DFT results

At the PBEsol+DMFT level, PdAu5 in No. 10 shows a maximum dynamically screened moment of a d shell in the paramagnetic state of 0.012 Bohr magnetons, a maximum equal-time d-shell moment of 0.612 Bohr magnetons and a quasiparticle mass renormalization of 1.007.
According to PBEsol+DMFT, a (010)-oriented Fe2Pt2PdNi surface in No. 8 (5.7 Å thick layer) has a maximum dynamically screened moment of a d shell in the paramagnetic state of 2.969 Bohr magnetons and a maximum equal-time d-shell moment of 3.078 Bohr magnetons.
At the PBEsol+DMFT level, Sn substituting for Cr (12-fold site) in LaCrOSe2 in C2/m (1 in 6) shows a maximum dynamically screened moment of a d shell in the paramagnetic state of 3.381 Bohr magnetons and a maximum equal-time d-shell moment of 3.586 Bohr magnetons.
At the PBEsol+DMFT level, W6IrCo in No. 200 shows a maximum dynamically screened moment of a d shell in the paramagnetic state of 0.479 Bohr magnetons and a maximum equal-time d-shell moment of 1.575 Bohr magnetons.